## bilayer of MoSSe (Se-Mo-S from the bottom) on WSe2 midway between AbA BcB and AbA CaC stacking, sites lettered from the bottom, anions in capitals, strained to a common lattice
rev-vdW-DF2 results
remark: not checked against measurements
electrostatic potential step (vacuum above minus below): -769.5 mV

## RhAl [Pm-3m, #221], free-standing (110) slab, 1.89 nm thick,, 9 atomic layers
r²SCAN results
remark: this method missed its lab check on elements' work functions
work function: 4.95 eV

## the gas-phase dissociative ionization e⁻ + Mo(allyl) → Mo⁺ + allyl + 2 e⁻
r²SCAN-D4//ωB97X-D3(BJ) results
remark: not checked against measurements
thermochemical threshold energy at 0 K: 9.05 eV

## atomic Cl adsorbed on fluorinated rutile GeO2(110), with 5.6 terminal F and 5.6 bridging F per nm², coverage 0.93 per nm²
r²SCAN+rVV10 results
remark: not checked against measurements; depends on the slab's thickness
adsorption energy (negative if bound): -0.20 eV
adsorption energy (against half a free Cl2 molecule): 1.11 eV

## bond scission in Ta(NH)Cl5* to give TaCl5* and NH* on the N-terminated ε-TaN(10-11) slab
harmonic transition-state theory on RPBE//rev-vdW-DF2 results
remark: further bonds break past the saddle
log10 of the forward rate constant in s⁻¹ (200 °C): 2.1
log10 of the forward rate constant in s⁻¹ (300 °C): 4.2
log10 of the forward rate constant in s⁻¹ (400 °C): 5.6
log10 of the backward rate constant in s⁻¹ (300 °C, per site at unit coverages): -7.6

## gas-phase dissociative ionization e⁻ + TiCpH3 → TiH3⁺ (rearranged) + Cp + 2 e⁻
r²SCAN-D4//ωB97X-D3(BJ) results
remark: not checked against measurements
thermochemical threshold energy at 0 K: 11.18 eV

## InGaZnO4 (amorphous, low density, 5.53 g/cm³), Ga atom (bonded to 4 O at 1.77 to 1.88 Å), defect-free, quenched sample 7
HSE06 on r²SCAN geometries results
remark: such values missed their lab check; a learned potential made the glass
quadrupole coupling C_Q of ⁷¹Ga: -25.6 MHz

## amorphous In-Ga-Zn-O (In:Ga:Zn = 4:2:3), O atom (bonded to 3 In and 1 Zn at 2.01 to 2.33 Å), defect-free, quenched sample 1
LAK on r²SCAN geometries results
remark: such values missed their lab check; a learned potential made the glass
quadrupole coupling C_Q of ¹⁷O: 2.38 MHz

## Ge-Si bond breaking by H2O in the water-solvated GeH(GeH3)2-SiH3 cluster model of SiGe, 3 further explicit waters, in pure water, direct path with no adduct
ωB97M-V/SMD//B3LYP-D4 results
remark: this method missed its lab check; ωB97M-V's barriers for Ge and SiGe are far above those from measured etch rates
Gibbs energy barrier at 25 °C (largest rise from the reactants or any minimum reached first): 201.9 kJ/mol
log10 of the Eyring rate per bond in s⁻¹ (25 °C, in pure water): -22.6

## Zr(NMe2)4 adsorbed on hydroxylated hexagonal La2O3(0001), with 10.0 OH per nm², coverage 0.83 per nm², intact
ωB97M-V//r²SCAN+rVV10 results
remark: not checked against measurements; one of several forms of this termination; the surface is metastable, as it has a lower form
adsorption energy (negative if bound): -2.21 eV

## bare W(110), reaction H2 → H* + H*, 1.13 nm² cell, gas at 10 Pa
transition-state theory on optB88-vdW//r²SCAN+rVV10 results
remark: r2SCAN+rVV10 missed its lab check on barriers; the adsorbed molecule has a nearly broken bond
log10 of the rate constant of the reaction from the adsorbed state in s⁻¹ (250 °C): 12.9

## bare (111) face of copper, tetrakis(dimethylamido)hafnium adsorbed on a full inhibitor layer of pivalic acid (bound by tBuCOOH → C5H9O2* + ½ H2; 3.4 per nm²), less one molecule per cell,, 1.48 nm² cell
r²SCAN+rVV10 results
remark: not checked against measurements; the inhibitors move aside, over an unknown barrier
molecular adsorption energy (negative if bound): -1.83 eV